{"formula": "Si(111) surface with every top-layer Si capped by one OH, after 5.2 OH per nm² are exchanged for F", "case": "1.15 nm² cell", "xc": "r²SCAN+rVV10", "remark": "from a provisional projection", "mean F-Si ICOHP for added F bonded to 1 Si [eV]": -8.01, "mean ICOBI per F–Si bond, added F with 1 Si neighbors": 0.66}